Computed values

Task: estimate the r²SCAN+rVV10 result for a surface Al atom (bonded to 3 O and H; 0.3 Å above the adsorbate-free surface's top heavy atom) beside intact adsorbed BH3 on bare alpha-Al2O3 (0001) (adsorbate coverage of 0.73 per nm²).
Answer: shortest bond length Al-O 1.69 Å, longest bond length Al-O 1.79 Å and bond length Al-H 1.72 Å